Calculated properties

[HISS] oxygen vacancy with 2 incorporated hydrogen atoms near the interface of amorphous Al2O3 on amorphous SiO2, 1.2 Å into the amorphous Al2O3 from interface 1 (remark: one site in one model; a metastable level in HSE06; the defect moves or rebonds away from this site; the same calculation in HSE06 missed its lab check): E(+2/+1) − EV, with EV of amorphous Al2O3 = 5.79 eV